Computed values

Q: What does MS-B86bl give for Au2Al (space group P63/mmc, no. 194)?
A: The calculated band gap is 0.00 eV.
Experimentally, Au2Al (phase not stated) has a band gap of 0 eV (metallic, no gap).